Relaxed structures from a DFT study of these cases:
- an O vacancy with 2 La in place of 2 Hf beside it near the interface of monoclinic HfO2(001) on amorphous SiO2
- an O vacancy near the interface of monoclinic HfO2(001) on amorphous SiO2

They can include metastable forms and reference structures, such as a clean host or a free molecule. Learned potentials proposed many of the starting structures, and made any amorphous part.

A periodic cell (Hf48La2O177Si39, charge -1, net moment 1 μB), relaxed in r2SCAN:
266
Lattice="11.4649 0 0 0.1224 11.5557 0 0 0 26.6217" pbc="T T T"
O 0.509 4.055 0.022
O 10.47 1.812 0.081
O 2.852 8.615 0.074
O 7.91 8.824 0.099
O 3.423 11.293 0.058
O 1.136 6.702 0.16
O 6.145 4.14 0.281
O 2.754 2.269 0.494
O 9.617 5.266 0.492
O 0.559 9.285 0.494
O 7.416 0.209 0.634
O 5.427 6.979 0.737
Hf 5.632 11.376 0.734
Hf 3.518 6.75 0.945
Hf 9.971 8.985 0.97
Hf 0.759 2.194 1.203
Hf 7.752 4.447 1.229
Hf 9.1 0.744 1.394
Hf 4.724 3.169 1.391
Hf 2.391 10.069 1.536
Hf 0.116 5.548 1.561
O 1.174 0.278 1.747
O 3.595 4.86 1.714
Hf 6.808 7.937 1.665
O 8.296 2.642 1.784
O 5.845 9.673 1.869
O 10.61 7.315 1.967
O 5.466 1.408 2.354
O 7.735 6.119 2.439
O 10.12 10.643 2.382
O 0.902 3.734 2.512
O 3.283 8.318 2.54
O 10.798 1.701 2.712
O 8.601 8.623 2.7
O 3.875 10.939 2.718
O 6.284 3.971 2.803
O 1.676 6.24 2.772
O 3.542 2.819 3.217
O 10.312 5.07 3.188
O 8.145 0.518 3.28
O 1.249 9.702 3.254
O 5.886 7.537 3.483
Hf 0.32 11.52 3.644
Hf 7.139 2.25 3.684
Hf 2.601 4.579 3.68
Hf 9.482 6.926 3.696
Hf 4.829 9.306 3.733
Hf 3.969 1.012 4.021
Hf 10.851 3.307 4.134
Hf 1.77 7.889 4.116
Hf 8.659 10.251 4.093
Hf 6.31 5.638 4.162
O 1.934 0.735 4.374
O 4.313 5.343 4.432
O 6.645 10.003 4.412
O 8.851 2.99 4.476
O 11.223 7.511 4.522
O 5.867 1.264 5.014
O 10.55 10.501 5.026
O 1.306 3.585 5.064
O 8.218 5.88 5.089
O 3.646 8.201 5.131
O 11.145 1.418 5.308
O 8.943 8.335 5.34
O 4.358 10.682 5.308
O 6.605 3.728 5.367
O 2.059 6.028 5.372
O 3.596 1.978 5.89
O 10.486 4.345 5.902
O 1.357 8.91 5.901
O 8.277 11.215 5.927
O 5.946 6.507 6.03
Hf 1.588 1.66 6.275
Hf 8.479 3.992 6.343
Hf 10.844 8.558 6.326
Hf 6.269 10.896 6.283
Hf 3.918 6.288 6.356
Hf 9.908 0.352 6.715
Hf 5.329 2.685 6.709
Hf 3.094 9.604 6.737
Hf 0.762 4.995 6.759
Hf 7.694 7.276 6.77
O 6.657 9.022 7.007
O 2.13 11.379 7.02
O 8.969 2.174 7.101
O 4.363 4.467 7.098
O 11.334 6.801 7.188
O 6.21 0.975 7.629
O 10.888 10.198 7.627
O 1.647 3.28 7.667
O 8.567 5.578 7.742
O 3.983 7.876 7.732
O 0.1 1.2 7.91
O 4.774 10.457 7.886
O 7.026 3.557 7.994
O 2.439 5.838 8.02
O 9.346 8.102 7.987
O 8.861 0.029 8.522
O 4.299 2.382 8.516
O 11.101 4.622 8.509
O 2.03 9.246 8.514
O 6.659 6.963 8.655
Hf 7.955 1.822 8.925
Hf 5.647 8.73 8.896
Hf 1.071 11.054 8.925
Hf 3.338 4.147 8.968
Hf 10.23 6.433 9.04
Hf 4.713 0.54 9.252
Hf 0.193 2.822 9.323
Hf 9.406 9.736 9.332
Hf 7.11 5.144 9.449
Hf 2.488 7.477 9.428
O 2.727 0.2 9.627
O 7.346 9.53 9.55
O 9.672 2.32 9.844
O 5.077 4.864 9.845
O 0.527 7.002 9.886
O 6.607 0.766 10.225
O 2.105 3.09 10.236
O 11.305 9.975 10.191
O 8.93 5.477 10.396
O 4.434 7.671 10.368
O 0.516 0.986 10.534
O 5.09 10.182 10.456
O 7.275 3.237 10.562
O 2.816 5.568 10.66
O 9.652 7.927 10.697
O 4.354 1.567 11.047
O 11.404 3.982 11.012
O 2.138 8.704 11.118
O 8.914 10.614 11.1
Hf 2.334 1.201 11.494
O 6.694 6.014 11.523
Hf 6.996 10.4 11.475
Hf 4.71 5.881 11.626
Hf 0.113 8.238 11.66
Hf 6.144 2.148 11.793
La 9.317 3.602 11.887
Hf 3.859 9.4 11.868
Hf 1.499 4.625 12.028
La 10.442 0.038 12.16
O 7.166 8.611 12.158
Hf 8.371 7.068 12.295
O 3.006 11.064 12.273
O 4.996 3.842 12.488
O 7.391 0.581 12.72
O 1.431 6.772 12.666
O 2.506 2.952 12.782
O 11.174 9.669 12.87
O 10.461 7.02 13.017
O 4.004 7.665 13.013
O 5.459 10.552 13.103
O 0.961 0.878 13.288
O 7.32 2.866 13.412
O 8.935 5.197 13.419
O 3.285 5.346 13.392
Si 3.935 3.15 13.521
O 11.505 4.58 13.454
O 4.652 1.581 13.57
Si 2.723 6.857 13.637
Si 10.411 5.662 13.95
Si 7.881 1.503 14.088
Si 5.079 0.121 14.208
O 8.221 7.453 14.31
O 1.836 10.005 14.38
Si 1.118 11.488 14.566
O 6.463 0.626 15.058
O 3.751 3.377 15.081
O 2.307 7.484 15.091
O 11.021 11.265 15.076
O 4.322 11.116 15.41
O 10.573 5.609 15.569
Si 1.717 8.915 15.582
O 8.26 1.93 15.707
O 9.045 9.504 15.72
O 1.819 0.526 15.85
Si 8.345 8.009 15.772
O 0.157 8.881 16.01
Si 10.508 10.072 16.076
Si 6.857 1.573 16.431
O 6.867 8.057 16.422
Si 4.406 3.586 16.515
Si 3.118 11.147 16.48
O 5.82 2.789 16.588
O 4.578 5.177 16.683
O 2.599 9.627 16.771
O 9.151 7.175 16.95
Si 10.339 6.095 17.088
O 3.369 2.998 17.599
O 0.234 6.793 17.619
O 4.625 7.702 17.605
O 10.441 10.69 17.563
O 3.532 0.32 17.807
O 6.936 0.801 17.821
Si 6.108 8.343 17.792
Si 4.2 6.168 17.901
O 6.196 9.932 17.982
O 10.063 4.933 18.243
O 2.644 6.079 18.233
Si 3.075 1.708 18.517
O 1.503 1.603 18.841
Si 1.248 6.566 18.842
Si 6.93 11.084 18.83
O 5.066 5.61 19.146
Si 10.069 10.754 19.125
O 6.688 7.682 19.171
O 8.445 10.736 19.324
O 1.449 7.944 19.639
O 10.618 0.542 19.718
Si 10.742 4.571 19.708
O 4.018 1.845 19.811
O 0.643 5.434 19.822
O 11.113 3.024 19.941
O 10.759 9.499 19.896
Si 0.358 1.585 19.988
Si 6.16 6.407 20.019
O 5.898 11.352 20.039
O 7.396 5.439 20.332
Si 0.746 9.091 20.506
O 1.768 10.357 20.517
Si 4.817 0.85 20.805
O 9.807 4.944 20.976
O 1.136 1.188 21.383
O 5.413 6.798 21.414
O 5.915 1.729 21.582
Si 8.336 5.063 21.592
O 3.636 0.133 21.687
Si 2.148 11.403 21.713
O 5.235 4.19 21.98
O 0.56 8.583 22.034
O 7.78 3.648 22.216
Si 6.283 3.037 22.433
Si 5.005 5.699 22.537
O 8.268 6.268 22.691
O 3.511 5.809 23.072
O 1.663 10.695 23.109
Si 0.717 9.377 23.434
O 5.969 5.857 23.823
O 6.077 2.52 23.957
Si 7.353 6.638 23.998
O 10.72 9.793 23.951
O 10.097 0.683 24.313
O 1.672 4.677 24.329
O 7.054 8.192 24.257
O 11.217 2.961 24.384
Si 3.183 5.171 24.542
O 8.229 10.423 24.5
O 3.529 1.426 24.575
O 1.314 8.411 24.577
O 10.664 5.47 24.723
Si 9.761 10.758 24.805
Si 4.795 2.435 24.922
O 4.107 3.886 24.915
Si 0.3 4.338 25.04
Si 11.071 1.591 25.186
O 8.104 6.029 25.298
Si 7.225 9.428 25.312
O 1.109 1.044 25.632
O 3.42 6.228 25.678
O 5.89 10.202 25.725
Si 9.656 6.195 25.756
Si 2.743 1.07 25.957
O 10.111 7.705 25.973
Si 1.353 8.193 26.178
O 5.192 1.816 26.382
O 9.943 10.749 26.416

A periodic cell (Hf48La2O177Si39, charge +4), relaxed in r2SCAN:
266
Lattice="11.4649 0 0 0.1224 11.5557 0 0 0 26.6217" pbc="T T T"
O 3.439 11.268 0.043
O 10.472 1.769 0.05
O 1.128 6.688 0.127
O 2.837 8.59 0.073
O 7.904 8.778 0.093
O 6.093 4.067 0.219
O 0.525 9.254 0.431
O 2.757 2.22 0.489
O 9.608 5.188 0.503
O 7.385 0.201 0.622
Hf 5.568 11.322 0.731
O 5.354 6.872 0.782
Hf 3.418 6.709 1.012
Hf 9.947 8.921 0.955
Hf 0.75 2.152 1.167
Hf 7.718 4.402 1.18
Hf 9.128 0.697 1.366
Hf 4.652 3.11 1.379
Hf 0.076 5.486 1.537
Hf 2.355 10.038 1.518
Hf 6.779 7.877 1.63
O 1.152 0.24 1.742
O 8.24 2.581 1.722
O 3.548 4.795 1.706
O 5.815 9.614 1.843
O 10.604 7.27 1.964
O 5.43 1.347 2.331
O 7.703 6.057 2.406
O 10.09 10.586 2.372
O 0.863 3.686 2.495
O 3.244 8.279 2.533
O 10.754 1.647 2.681
O 1.673 6.202 2.722
O 8.56 8.56 2.688
O 3.851 10.886 2.698
O 6.248 3.919 2.755
O 8.105 0.462 3.246
O 3.501 2.755 3.205
O 10.29 5.021 3.175
O 1.197 9.647 3.219
O 5.856 7.488 3.456
Hf 7.086 2.188 3.649
Hf 0.278 11.464 3.63
Hf 2.56 4.522 3.661
Hf 9.453 6.869 3.681
Hf 4.791 9.25 3.716
Hf 3.921 0.951 4.012
Hf 10.811 3.247 4.105
Hf 6.278 5.576 4.124
Hf 1.718 7.845 4.096
Hf 8.623 10.196 4.073
O 1.894 0.651 4.388
O 8.801 2.934 4.438
O 4.276 5.297 4.406
O 6.606 9.942 4.409
O 11.182 7.456 4.528
O 5.822 1.211 5.003
O 1.258 3.528 5.05
O 10.501 10.453 5.03
O 8.171 5.83 5.066
O 3.591 8.154 5.109
O 11.1 1.366 5.299
O 6.551 3.677 5.336
O 2.012 5.975 5.34
O 8.906 8.288 5.343
O 4.316 10.628 5.303
O 3.546 1.935 5.868
O 10.429 4.294 5.875
O 1.305 8.897 5.876
O 8.224 11.189 5.904
O 5.902 6.483 5.995
Hf 1.545 1.607 6.261
Hf 8.428 3.935 6.307
Hf 3.877 6.242 6.309
Hf 10.8 8.514 6.323
Hf 6.222 10.861 6.266
Hf 9.857 0.309 6.699
Hf 5.276 2.637 6.683
Hf 0.711 4.94 6.713
Hf 7.65 7.234 6.743
Hf 3.036 9.565 6.714
O 6.627 8.998 7.019
O 8.914 2.123 7.098
O 4.304 4.416 7.077
O 2.112 11.356 7.081
O 11.293 6.751 7.181
O 6.151 0.931 7.641
O 1.585 3.231 7.66
O 8.503 5.532 7.716
O 3.917 7.836 7.694
O 10.826 10.159 7.658
O 0.04 1.139 7.914
O 4.725 10.411 7.898
O 6.965 3.508 7.966
O 2.372 5.785 7.989
O 9.307 8.058 8.017
O 4.2 2.306 8.487
O 11.013 4.549 8.454
O 1.939 9.18 8.49
O 8.872 11.515 8.506
O 6.575 6.917 8.612
Hf 7.864 1.784 8.913
Hf 3.273 4.089 8.929
Hf 5.567 8.67 8.854
Hf 1.019 11.002 8.944
Hf 10.164 6.347 9.004
Hf 4.654 0.487 9.251
Hf 0.124 2.746 9.294
Hf 2.382 7.4 9.345
Hf 9.381 9.706 9.344
Hf 7.058 5.096 9.401
O 7.325 9.379 9.598
O 2.694 0.032 9.738
O 9.602 2.249 9.833
O 5.016 4.848 9.783
O 0.43 6.938 9.902
O 2.011 3.051 10.244
O 11.237 9.907 10.232
O 6.528 0.745 10.267
O 4.294 7.664 10.3
O 8.851 5.461 10.376
O 0.478 0.943 10.544
O 7.181 3.208 10.543
O 5.058 10.105 10.489
O 2.745 5.531 10.618
O 9.542 7.936 10.789
O 11.296 4.032 10.915
O 4.248 1.624 10.994
O 1.991 8.708 11.085
O 8.833 10.778 11.102
Hf 6.963 10.353 11.379
Hf 2.326 1.153 11.516
Hf 4.656 5.863 11.544
O 6.627 6.094 11.467
Hf 11.488 8.14 11.677
Hf 5.962 2.176 11.813
La 9.235 3.518 11.843
Hf 3.681 9.276 11.779
Hf 1.421 4.567 11.927
La 10.429 0.04 12.304
Hf 8.295 7.051 12.292
O 7.073 8.659 12.34
O 4.915 3.931 12.415
O 3.408 11.106 12.391
O 1.394 6.698 12.692
O 2.436 2.964 12.758
O 6.195 0.137 12.89
O 3.942 7.578 12.935
O 11.106 9.56 12.916
O 10.406 6.927 13.044
O 1.105 0.645 13.153
O 7.234 2.804 13.321
O 11.367 4.465 13.332
O 3.239 5.245 13.392
O 8.816 5.166 13.437
Si 3.786 3.448 13.566
O 4.644 1.891 13.668
Si 2.694 6.773 13.657
O 9.354 1.575 13.79
Si 10.332 5.542 13.951
Si 5.413 0.588 14.239
O 1.966 9.809 14.246
O 8.254 7.464 14.332
Si 8.053 2.099 14.506
Si 1.352 11.336 14.489
O 3.552 3.493 15.145
O 2.418 7.383 15.128
O 11.313 11.196 15.125
O 6.736 1.076 15.199
O 4.765 11.141 15.203
O 10.573 5.382 15.534
O 2.21 0.469 15.566
Si 1.979 8.876 15.604
O 9.374 9.424 15.648
Si 8.558 8.02 15.82
O 8.16 2.711 16.028
O 0.493 8.936 16.233
Si 10.768 10.056 16.174
Si 3.524 11.186 16.284
O 7.136 8.141 16.536
Si 4.153 3.751 16.597
O 3.036 9.662 16.567
Si 6.829 2.016 16.685
O 5.602 3.011 16.721
O 4.318 5.342 16.69
O 9.412 7.106 16.867
Si 10.516 5.934 17.067
O 0.522 6.49 17.432
O 3.793 0.487 17.578
O 4.792 7.824 17.555
O 10.495 10.708 17.608
O 3.163 3.103 17.68
Si 6.243 8.5 17.821
O 6.289 10.111 17.848
O 6.941 1.072 17.942
Si 4.305 6.333 17.962
O 10.152 4.902 18.284
Si 3.094 1.685 18.459
O 2.853 6.34 18.614
O 1.561 1.323 18.776
Si 1.303 6.627 18.849
Si 6.93 11.236 18.816
O 5.365 5.707 19.003
Si 10.053 10.888 19.157
O 6.759 7.911 19.254
O 8.436 10.892 19.285
O 1.165 8.119 19.398
O 10.583 0.705 19.685
O 4.008 1.815 19.77
Si 10.863 4.586 19.753
Si 0.452 1.577 19.947
O 11.444 3.101 19.869
O 0.649 5.6 19.898
Si 6.304 6.545 20.014
O 10.652 9.684 20.049
O 5.864 11.345 20.011
O 7.571 5.634 20.358
Si 0.659 9.165 20.485
O 1.768 10.352 20.512
Si 4.798 0.843 20.793
O 9.885 4.805 21.021
O 1.168 1.183 21.37
O 5.433 6.813 21.371
O 5.898 1.724 21.564
Si 8.417 5.06 21.605
O 3.643 0.124 21.698
Si 2.159 11.391 21.704
O 5.198 4.193 21.906
O 0.564 8.556 21.989
O 7.751 3.665 22.149
Si 6.262 3.056 22.368
Si 5.011 5.702 22.468
O 8.372 6.199 22.786
O 3.534 5.845 23.069
O 1.656 10.679 23.103
Si 0.737 9.342 23.387
O 5.979 5.798 23.77
O 6.063 2.579 23.921
Si 7.359 6.559 24.006
O 10.752 9.721 23.99
O 10.107 0.631 24.292
O 1.637 4.723 24.284
O 7.043 8.116 24.275
O 11.254 2.913 24.351
Si 3.158 5.169 24.491
O 1.349 8.36 24.524
O 8.24 10.356 24.468
O 3.549 1.415 24.569
O 10.61 5.399 24.717
Si 9.768 10.708 24.766
Si 4.799 2.454 24.884
O 4.051 3.884 24.929
Si 0.289 4.304 25.002
Si 11.08 1.548 25.146
Si 7.242 9.368 25.28
O 8.036 5.961 25.374
O 1.113 1.006 25.634
O 3.336 6.192 25.708
O 5.932 10.185 25.728
Si 9.611 6.111 25.755
Si 2.744 1.039 25.928
O 10.075 7.622 25.983
Si 1.358 8.179 26.114
O 5.202 1.813 26.355
O 9.879 10.716 26.411
O 0.522 4.029 26.614

A periodic cell (Hf48La2O177Si39), relaxed in r2SCAN:
266
Lattice="11.4649 0 0 0.1224 11.5557 0 0 0 26.6217" pbc="T T T"
O 3.407 11.253 0.047
O 10.448 1.776 0.057
O 2.837 8.579 0.052
O 7.896 8.793 0.09
O 1.13 6.66 0.154
O 6.093 4.098 0.259
O 2.733 2.228 0.472
O 9.607 5.205 0.499
O 0.538 9.238 0.469
O 7.397 0.184 0.586
O 5.416 6.944 0.703
Hf 5.62 11.337 0.678
Hf 3.508 6.711 0.906
Hf 9.951 8.94 0.95
Hf 0.735 2.149 1.179
Hf 7.708 4.41 1.196
Hf 9.075 0.708 1.364
Hf 4.677 3.122 1.358
Hf 0.09 5.502 1.54
Hf 2.36 10.024 1.516
Hf 6.778 7.91 1.645
O 1.149 0.238 1.742
O 3.56 4.826 1.701
O 8.258 2.605 1.763
O 5.807 9.647 1.849
O 10.587 7.274 1.961
O 5.422 1.364 2.325
O 7.697 6.08 2.413
O 10.083 10.604 2.366
O 0.862 3.689 2.491
O 3.24 8.27 2.519
O 10.764 1.654 2.694
O 8.57 8.579 2.694
O 3.817 10.885 2.732
O 6.246 3.93 2.78
O 1.625 6.191 2.778
O 8.093 0.468 3.244
O 3.485 2.765 3.187
O 10.278 5.027 3.176
O 1.196 9.651 3.228
O 5.837 7.493 3.451
Hf 7.093 2.202 3.649
Hf 0.276 11.469 3.626
Hf 2.561 4.534 3.657
Hf 9.451 6.878 3.677
Hf 4.783 9.262 3.715
Hf 3.922 0.969 3.997
Hf 10.806 3.261 4.103
Hf 6.272 5.598 4.125
Hf 1.722 7.849 4.09
Hf 8.616 10.213 4.07
O 1.89 0.665 4.387
O 4.273 5.291 4.42
O 6.601 9.949 4.407
O 8.804 2.932 4.461
O 11.179 7.467 4.528
O 5.817 1.22 4.997
O 1.255 3.539 5.045
O 10.499 10.457 5.022
O 8.167 5.837 5.063
O 3.589 8.161 5.108
O 11.1 1.371 5.306
O 8.902 8.292 5.348
O 4.316 10.634 5.313
O 6.554 3.682 5.351
O 2.019 5.983 5.364
O 3.545 1.951 5.859
O 10.43 4.309 5.869
O 1.305 8.9 5.88
O 8.224 11.195 5.897
O 5.9 6.486 5.995
Hf 1.544 1.608 6.26
Hf 8.43 3.937 6.311
Hf 3.88 6.241 6.322
Hf 10.799 8.519 6.323
Hf 6.225 10.861 6.263
Hf 9.85 0.308 6.702
Hf 5.274 2.639 6.683
Hf 0.707 4.943 6.716
Hf 7.644 7.238 6.742
Hf 3.037 9.566 6.715
O 6.62 8.998 7.014
O 8.921 2.13 7.104
O 4.312 4.422 7.094
O 2.12 11.362 7.081
O 11.3 6.761 7.183
O 6.148 0.935 7.633
O 10.828 10.162 7.645
O 1.591 3.235 7.651
O 8.504 5.541 7.703
O 3.913 7.841 7.694
O 0.047 1.138 7.916
O 4.725 10.416 7.9
O 6.975 3.509 7.98
O 2.375 5.786 8.01
O 9.306 8.062 8.02
O 4.199 2.308 8.48
O 11.03 4.561 8.453
O 1.94 9.184 8.494
O 8.877 11.518 8.497
O 6.571 6.91 8.611
Hf 7.89 1.78 8.922
Hf 3.276 4.092 8.948
Hf 5.576 8.675 8.854
Hf 1.015 11.007 8.945
Hf 10.171 6.348 9.008
Hf 4.656 0.497 9.251
Hf 0.136 2.763 9.294
Hf 9.364 9.714 9.345
Hf 7.077 5.101 9.403
Hf 2.368 7.405 9.364
O 7.313 9.389 9.59
O 2.702 0.028 9.748
O 9.615 2.257 9.829
O 5.024 4.845 9.806
O 0.423 6.94 9.92
O 2.028 3.046 10.231
O 11.216 9.937 10.22
O 6.52 0.761 10.262
O 8.875 5.422 10.333
O 4.295 7.661 10.298
O 0.504 0.943 10.543
O 5.051 10.111 10.477
O 7.188 3.213 10.56
O 2.744 5.538 10.643
O 9.517 7.957 10.814
O 11.31 3.986 10.927
O 4.248 1.651 10.994
O 1.978 8.715 11.084
O 8.806 10.794 11.097
Hf 6.952 10.329 11.378
Hf 2.336 1.15 11.533
Hf 4.678 5.887 11.537
O 6.645 6.113 11.491
Hf 11.455 8.177 11.706
Hf 5.959 2.184 11.8
Hf 3.665 9.319 11.766
La 9.26 3.523 11.853
Hf 1.381 4.59 11.951
La 10.449 0.001 12.239
O 4.928 3.95 12.435
Hf 8.286 7.104 12.401
O 7.058 8.697 12.389
O 3.376 11.107 12.41
O 1.393 6.716 12.711
O 2.433 2.998 12.761
O 6.164 0.141 12.884
O 3.936 7.625 12.945
O 11.12 9.584 12.946
O 10.397 6.913 13.019
O 1.067 0.715 13.198
O 7.216 2.788 13.339
O 11.384 4.481 13.38
O 8.808 5.139 13.415
O 3.268 5.279 13.427
Si 3.781 3.485 13.558
O 4.612 1.903 13.676
Si 2.699 6.803 13.653
O 9.33 1.503 13.805
Si 10.308 5.55 13.94
Si 5.366 0.586 14.214
O 1.938 9.86 14.293
O 8.315 7.449 14.419
Si 8.04 2.062 14.495
Si 1.31 11.381 14.509
O 3.552 3.506 15.15
O 2.414 7.416 15.133
O 6.684 1.061 15.206
O 4.727 11.14 15.197
O 11.3 11.224 15.207
O 10.499 5.426 15.549
O 2.182 0.504 15.599
Si 1.944 8.897 15.61
O 9.326 9.469 15.76
Si 8.571 8.013 15.871
O 8.141 2.672 16.028
Si 10.752 10.063 16.216
O 0.463 8.923 16.256
Si 3.491 11.19 16.275
Si 4.138 3.754 16.599
O 7.128 8.072 16.587
O 2.999 9.674 16.597
Si 6.796 1.998 16.665
O 5.591 3.023 16.749
O 4.272 5.348 16.727
O 9.45 7.188 16.998
Si 10.5 5.966 17.069
O 0.545 6.448 17.434
O 3.788 0.477 17.581
O 4.776 7.832 17.609
O 3.148 3.095 17.683
O 10.546 10.706 17.678
Si 6.252 8.473 17.849
O 6.91 1.065 17.939
O 6.312 10.086 17.862
Si 4.282 6.34 17.996
O 10.155 4.906 18.291
Si 3.086 1.672 18.452
O 2.846 6.366 18.685
O 1.554 1.314 18.787
Si 6.927 11.232 18.814
Si 1.282 6.638 18.859
O 5.356 5.692 19.012
Si 10.057 10.905 19.2
O 6.75 7.896 19.297
O 8.435 10.922 19.305
O 1.101 8.137 19.389
O 10.572 0.735 19.726
O 3.997 1.806 19.768
Si 10.857 4.593 19.755
O 11.476 3.118 19.878
O 0.626 5.625 19.925
Si 0.459 1.585 19.966
Si 6.297 6.518 20.032
O 5.849 11.325 20.002
O 10.635 9.721 20.135
O 7.553 5.586 20.358
Si 0.647 9.168 20.514
O 1.768 10.348 20.522
Si 4.797 0.836 20.786
O 9.869 4.777 21.022
O 1.182 1.181 21.382
O 5.424 6.789 21.38
O 5.919 1.718 21.521
Si 8.405 5.038 21.617
O 3.647 0.115 21.696
Si 2.162 11.38 21.724
O 5.217 4.171 21.899
O 0.592 8.537 22.006
O 7.754 3.639 22.173
Si 6.26 3.027 22.382
Si 5.007 5.673 22.482
O 8.358 6.2 22.763
O 3.519 5.793 23.035
O 1.664 10.659 23.109
Si 0.723 9.329 23.415
O 5.99 5.785 23.762
O 6.033 2.499 23.902
O 10.725 9.745 23.932
Si 7.362 6.567 24.011
O 10.085 0.637 24.291
O 1.642 4.688 24.287
O 7.052 8.12 24.256
O 11.231 2.91 24.358
O 3.495 1.382 24.547
Si 3.165 5.149 24.495
O 8.227 10.361 24.472
O 1.306 8.352 24.556
O 10.621 5.404 24.716
Si 9.757 10.708 24.78
Si 4.759 2.4 24.878
O 4.062 3.847 24.872
Si 0.29 4.299 25.014
Si 11.057 1.547 25.163
O 8.06 5.959 25.347
Si 7.22 9.375 25.288
O 1.087 0.992 25.631
O 3.414 6.194 25.643
O 5.881 10.15 25.689
Si 9.629 6.131 25.761
Si 2.724 1.025 25.936
O 10.082 7.642 25.969
Si 1.341 8.147 26.157
O 5.163 1.777 26.338
O 9.929 10.704 26.395
O 0.508 4.013 26.617
